DFT results

| Crystal | System | Theory | Remark | Result |
|---|---|---|---|---|
| SiO2 glass of ordinary density modelled by the bond-switching method | reaction Si-O + NH3 → Si-NH2 + H-O of one molecule with one Si-O bond, for the bond with the lowest-lying transition state identified | PBE0-D3(BJ) on r2SCAN+rVV10 geometries | barely checked against measurements; the glass is a bond-switching model; probably about 0.2 eV too low, to judge by coupled cluster on molecules | energy barrier relative to the most stable pre-reaction complex at the bond 1.05 eV |
| H_O in low-density a-InGaZnO4 (4.75 g/cm³) | - | DFT-r2SCAN | a learned potential made the glass; not checked against measurements; leaves out levels buried in the valence band; some of its traps are shallow in r2SCAN, and may ionise in a larger cell | site-to-site standard deviation of the filled Kohn-Sham defect level, q = -1 0.33 eV |
| MoOBr3 adsorbed on Mo(110) | - | detailed balance with unit sticking on r2SCAN+rVV10//rev-vdW-DF2 | the same calculation in rev-vdW-DF2 missed its lab check on binding energies | log10(kd/s⁻¹) for desorption at 200 °C -48.5; log10(kd/s⁻¹) for desorption at 300 °C -36.7; log10(kd/s⁻¹) for desorption at 400 °C -28.5 |
| SiCl4 on the (0001) surface of cobalt | - | detailed balance with unit sticking on r2SCAN+rVV10//rev-vdW-DF2 | the same calculation in rev-vdW-DF2 missed its lab check on binding energies | log10(kd/s⁻¹) for desorption at 200 °C 10.5; log10(kd/s⁻¹) for desorption at 300 °C 11.3; log10(kd/s⁻¹) for desorption at 400 °C 11.8 |
| gas-phase reaction Zn(acac)2(C2H4) → Zn(acac)2 + C2H4 | acac: acetylacetonato | PBE0-D3(BJ) | not checked against measurements; a ligand is only loosely held | BDE_298 11.6 kJ mol⁻¹; molar reaction entropy Δ_rS_m at 298 K and 1 bar 114 J/(mol K) |
| a free-standing (011) film of 5 cation layers cut from polar orthorhombic (Pmn21) HfO2 | indexed on a 3.4 × 5.1 × 3.8 Å cell, with 1 × (F⁻ added on the positive face and O replaced by F on the negative face) per 43 Å² cell | r2SCAN+rVV10 | not checked against measurements; includes the effect of the field from its faces' net charge; it may have no barrier to the lower form; only metastable | slab excess energy over the bulk crystal and isolated HF and H2O at 0 K, divided by the combined area of both faces 1.069 J m⁻²; E_rel w.r.t. bulk monoclinic P21/c, HF(g) and H2O(g) at 0 K 399.9 meV per cation; E − E_min (E_min: lowest energy found for this film) 28 meV per cation |
| atomic S on the Ru(0001) surface | 1.7 S atoms/nm², most stable site | RPBE on rescaled rev-vdW-DF2 geometries | the same calculation in rev-vdW-DF2 missed its lab check on pure metals | S adsorption energy E_ads referenced to gas-phase H2S minus H2 (negative values are exothermic) -2.13 eV |
| gas-phase dissociative ionization e⁻ + Ta(O)Me3 → TaMe3⁺ + O + 2 e⁻ | - | PBE0-D3(BJ)//ωB97X-D3(BJ) | not checked against measurements | thermodynamic energy threshold E_thr at 0 K 14.58 eV |